Simulation summary

Task: estimate the DFT-HSE06 result for a Pd atom occupying an Al lattice site (Pd_Al) in alpha-alumina [No. 167] (charge 0, spin 1/2, about C1 symmetry, nucleus: Al with 6 O at 1.85 to 1.98 Å, 2.81 Å from the atom with the most spin).
Answer: aluminum-27 nuclear quadrupole coupling eQV_zz/h 1.57 MHz, EFG asymmetry (Vxx − Vyy)/Vzz 0.82, ∫(ρ↑ − ρ↓) dV over the atom's Voronoi cell -0.002 electrons, s contribution to the site's PAW-sphere spin magnetisation -0.001 electrons, l = 1 component of the spin population in the atom's PAW sphere -0.001 electrons and d-orbital spin population in the atom's PAW sphere -0.001 electrons

Q: What does r²SCAN on HSE06 geometries give for a Li atom occupying an Al lattice site adjacent to a B atom occupying an Al lattice site (Li_Al–B_Al) in w-aluminum nitride (charge 0, spin 1, about C1 symmetry, nucleus: Al with 4 N at 1.87 to 1.96 Å, 1.96 Å from the atom with the most spin)?
A: The aluminum-27 nuclear quadrupole coupling eQV_zz/h is 5.79 MHz and the ∫(ρ↑ − ρ↓) dV over the atom's Voronoi cell is -0.003 electrons.